elementary step RhCl(CO)₂* + Al* → Rh(CO)₂* + AlCl* on Rh(100) | rev-vdW-DF2 | Rh-Cl bond length in the transition state (breaking bond) 3.47 Å | Cl-Al bond length in the transition state (forming bond) 2.75 Å | transition-state imaginary-mode wavenumber with immobile slab atoms, sign dropped 104 cm-1 | q_ads(TS), net Bader charge 0.62 e | ZPE correction to the forward barrier -0.01 eV